| crystal | symmetry | functional | d_avg (K site to first-shell neighbours) [angstrom] |
|---|---|---|---|
| K2LiAgThO4 | Cm | hybrid DFT (HSE06) | 2.682 |
| K5InO4 | P2/m | DFT (r2SCAN) | 2.804 |